Calculated properties

an isolated slab with 6 metal-atom layers built from bulk P42/nmc Hf<sub>0.5</sub>Zr<sub>0.5</sub>O<sub>2</sub> in the (110) orientation (indices based on a 3.6 × 3.6 × 5.2 Å unit cell, alternating Hf/Zr layers, 1 extra O (peroxo) per 26 Å² on each side) was studied in r2SCAN+rVV10 (remark: not checked against measurements; it may have no barrier to the lower form; only metastable), where its surface stress along the cell's 5.06 Å edge (positive if tensile) equals 3.48 N/m, its surface stress perpendicular to the cell's 5.06 Å edge (positive if tensile) equals 4.99 N/m and its magnitude of the shear surface stress along the cell's 5.06 Å edge equals 0.11 N/m.